DFT results

According to r²SCAN, tetragonal ordered Pd2Ge0.5Si0.5 in No. 99 has a resistivity from phonons at 300 K (in the basal plane) of 25.49 μΩ cm, a resistivity from phonons at 300 K (along c) of 31.56 μΩ cm, an electron-phonon coupling constant λ of 0.265 and an electrons' mean free path at 300 K of 12.41 nm.

At the TASK level, rhombohedral InAl2CNO in No. 166 shows a hole mass (harmonic mean over directions) of 0.588 m_e.

At the PBEsol level, LaAlSi in I41md shows a volume of 22.2 Å³/atom.

According to r²SCAN+rVV10, orthorhombic BN (boron nitride) in No. 42 (biaxial ε∥ = +2%, (010) plane) (remark: doubtful: two programs disagree under rev-vdW-DF2) has an energy relative to the unstrained cell of 23.24 meV/atom.

At the HSE12 level, tetragonal SrMgAl3 in No. 119 shows a volume of 23.5 Å³/atom.

At the HSE06 level, wurtzite magnesium telluride ([11-20]–[0001] shear strain: +4.5%) shows a calculated smallest direct gap of 3.199 eV. In the lab, unstrained MgTe (β, wurtzite, P63mc) shows a band gap of 3.49 eV (direct).

According to PBEsol, tetragonal Ni2Ag2Zn in No. 139 has a bulk modulus of 153 GPa.

According to PBEsol, trigonal RaMgAsH in No. 156 has an elastic Debye temperature of 245.4 K.

At the HSE06 level, cubic Pb2AlTaO6 in No. 225 (external pressure of 1.5 GPa) (remark: without LO-TO splitting) shows a highest zone-center phonon frequency of 857 cm-1.

According to LDA, rhombohedral Sc2Te3 (scandium sesquitelluride) in No. 167 (remark: without LO-TO splitting) has a highest zone-center phonon frequency of 274 cm-1.

At the PBEsol level, monoclinic Mg2ScAl3O8 in No. 8 (remark: doubtful) shows a hole mass (harmonic mean over directions) of 1.650 m_e.

According to r²SCAN, monoclinic KNa3SiCN4 in No. 8 (remark: doubtful) has a hole mass (harmonic mean over directions) of 3.189 m_e.

At the HSE06 level, hexagonal PtNi5 in No. 187 (biaxial ε∥ = -0.75%, (0001) plane) shows a density of states within about 0.2 eV of the Fermi level of 0.353 states/eV per atom, a spin polarisation near the Fermi level of -35.58 % and a largest spin moment on one atom of 1.152 μB.

According to r²SCAN0, Na4Sn2Se3STe2 in P1 has a calculated smallest direct gap of 3.450 eV.

According to EV93, hexagonal KBeSb in No. 194 has a mean electron effective mass of 0.49 m_e.

According to BLYP, tetragonal Ca2AuPd in No. 123 has an elastic Debye temperature of 229.9 K.